Computed values

When cubic Li3Bi (Fm-3m) (-0.75% uniaxial strain along [111]) is calculated with r2SCAN, the effective mass of electrons is 0.33 m_e. When AsAl2BN4 (Cm) (at 2 GPa) is calculated with PBEsol, the effective mass of electrons is 1.04 m_e. When trigonal HfSiC2 (P3m1) is calculated with PW91, the effective mass of electrons is 0.61 m_e. We ran PBE on tetragonal Ca2TiSnO6 (P4/mmm) and found that its effective mass of electrons is 0.65 m_e. When rhombohedral ScInGa2O6 (R3) (-1.5% isotropic strain within the (0001) plane) is calculated with PBE, the effective mass of electrons is 0.30 m_e. We ran r2SCAN on monoclinic HfTi3O8 (C2/m) (+1.5% [001] uniaxial strain, lateral dimensions fixed) (remark: doubtful) and found that its effective mass of electrons is 1.00 m_e. We ran PBEsol on tetragonal KBiTiO4 (P4/nmm) and found that its effective mass of electrons is 0.84 m_e. We ran GLLB-SC on monoclinic ZrCl4 (P2/c) (remark: doubtful) and found that its effective mass of electrons is 2.87 m_e. When orthorhombic KBSi2O6 (P212121) (+3% uniaxial deformation along [001]) is calculated with r2SCAN, the effective mass of electrons is 0.52 m_e. We ran LDA on tetragonal MgGeO3 (P4mm) and found that its effective mass of electrons is 0.25 m_e. When trigonal InGa3Se3S (P3m1) (at 4.5 GPa) is calculated with r2SCAN+D3(BJ), the effective mass of electrons is 0.55 m_e. We ran PBEsol on monoclinic Rb6ClBr5 (C2/m) (-0.5% isotropic strain within the (100) plane) and found that its effective mass of electrons is 0.31 m_e. We ran PBE on monoclinic HfSi3O8 (C2) (-0.8% uniaxial deformation along [001]) and found that its effective mass of electrons is 0.61 m_e. When monoclinic Ga3AlN4 (Pm) is calculated with LDA, the effective mass of electrons is 0.22 m_e. We ran r2SCAN+D3(BJ) on MgSn5O6 (P4mm) (-1.5% biaxial strain in the (001) plane) and found that its effective mass of electrons is 0.37 m_e. When Sc2TaVO8 (I-4) is calculated with vdW-DF2, the effective mass of electrons is 3.25 m_e.